Computed values

| formula | symmetry | system | method | remark | log10 of the vacancies per host atom needed to trap half of the P (100 °C) | log10 of the vacancies per host atom needed to trap half of the P (400 °C) | log10 of the vacancies per host atom needed to trap half of the P (800 °C) |
|---|---|---|---|---|---|---|---|
| dititanium nitride | P4₂/mnm | P at a vacancy trap on the Ti sublattice | r2SCAN | not checked against measurements; the lowest interstitial has a host atom off its site, which may take a high barrier to reach; in the undisturbed crystal it would dissolve less, bind to vacancies more strongly and perhaps move faster | -19.0 | -10.8 | -7.0 |